crystal & space group & functional & result \\
\hline
Ba5CuC2O2 & Immm & r2SCAN & cell volume per atom 31.5 Å³ per atom \\
InAlSe3 & Cmc21 & r2SCAN+rVV10 & magnetic moment per atom 0.00 μB per atom \\